DFT results

gaseous SeHF, name: fluorohydridoselenium / PBE0-D3(BJ)//ωB97X-D3(BJ) (remark: not checked against measurements) / vertical IP 9.88 eV / adiabatic ionization energy (AIE) 9.77 eV / vertical electron affinity 0.21 eV / VDE of the anion 2.72 eV